Computed values

Formula	Symmetry	Case	Method	Result
monoclinic KNaV2O6	No. 15	calculated at 300 K	r2SCAN meta-GGA	lattice thermal conductivity 1.9 W/(m K); isotopically pure lattice thermal conductivity 1.9 W/(m K); lattice thermal conductivity in 100 nm grains 1.7 W/(m K); lattice thermal diffusivity 0.88 mm²/s; isochoric heat capacity 2.12 MJ/(m³ K); heat capacity weighted anharmonic linewidth percent of frequency 4.3
K3ScSi2O7	P63/mmc	-	r2SCAN meta-GGA	highest phonon frequency 1091 cm-1; highest longitudinal phonon frequency at gamma 1091 cm-1; mean phonon frequency 393 cm-1; Debye temperature of the mean phonon frequency 754 K; widest phonon gap 216 cm-1; zero point energy 73.1 meV/atom